First-principles data

Calculations on a neutral Mg vacancy (site 1 of 4) in Mg7NiO8 in P4/mmm (32-atom cell) with DFT (r2SCAN) yield a net magnetic moment of the simulation cell (spin only) of 2.002 μB and a max. atomic spin moment m_s of 1.186 μB.